DFT-PBEsol run on AlCuTe2 (space group I-42d, tetragonal), Si-on-Al substitution (Si_Al), 1 in 8 finished: length of lattice vector a = 6.010 Å, unit-cell parameter c = 11.93 Å, mean dopant-site bond length (CN = 4) = 2.680 Å, relative change in volume per atom = 0.234 %
RPBE run on Ga2LiRu, thin (110)-oriented layer, about 11 Å thick finished: N(E) within ~0.2 eV of E_F = 0.481 states/eV per atom
DFT-PBE run on AlGa2P3 (space group Imm2, orthorhombic), (010) face, 5.8 Å film finished: ionization potential = 5.58 eV
DFT-PBE run on Hf4PdCd (space group C2/m), (100) surface, 11.8 Å film finished: electron work function = 3.93 eV
rev-vdW-DF2 run on GeBi2Sb2Te7 (space group P-3m1), neutral Te vacancy (next to 6 Bi), 36-atom cell finished: average outward displacement of the defect's nearest neighbors = -0.160 Å, max. displacement of host atoms = 0.160 Å
PET-OMat-S+D3(BJ) (machine-learned potential) run on BiSbTe3 (space group R-3m, rhombohedral), 2D sheet, 1 layer finished: formation energy per atom = -0.09 eV per atom
DFT-r2SCAN run on Ge5Si (space group P-3m1, trigonal), neutral Si-site vacancy (V_Si), 36-atom cell, Ge-rich finished: formation energy = 3.02 eV
HSE06@PBE run on O2Zr, thin (100)-oriented layer, about 7 Å thick finished: ionization potential = 8.65 eV